(101)-oriented SiO2 in the alpha-cristobalite phase with 4.9 surface F atoms per nm², etch step (*O)2SiF2 + COF2(g) → (*O)SiF3 + *OCOF (COF2 breaking the Si-O back bond; once the site has reacted with 1 HF), 1.63 nm² supercell; HSE06-D3(BJ)//r²SCAN+rVV10 with a ωB97M-V cluster correction (remark: r2SCAN+rVV10 missed its lab check on barriers); activation barrier (from the adsorbed state) 2.05 eV; transition-state energy (relative to the separated reactants) 1.83 eV; reverse barrier 1.90 eV; overall barrier (largest rise from any state to a later one) 2.05 eV
mono-Cl-terminated Si(100)-(2×1) (one Cl bonded to each dimer atom), etch step (*Si)2(*SiCl)Si• + C2F6(g) → (*Si)2(*SiCl)SiF + CF3(CF2)(g) (the dangling bond taking F from C2F6), surface unit cell of 1.18 nm²; HSE06-D3(BJ)//r²SCAN+rVV10 (remark: this method missed its lab check on barriers; semilocal DFT tends to lower or remove radicals' barriers); activation barrier (from the adsorbed state) 1.28 eV; transition-state energy (relative to the separated reactants) 1.09 eV; reverse barrier (from the adsorbed products) 1.59 eV; overall barrier (largest rise from any state to a later one, desorption included) 1.28 eV